- AuAl2 (purple plague) (Fm-3m), chromium impurity atoms dissolved, rich limits from the elemental reference phases or the onset of spontaneous vacancy formation, neglecting secondary compound phases: RPBE on r2SCAN geometries (remark: the same calculation in r2SCAN missed its lab check) equilibrium activation energy of diffusion by Al vacancies, from its most stable site (Au-rich) 1.70 eV, equilibrium activation energy of diffusion by Al vacancies, from its most stable site (Al-rich) 2.33 eV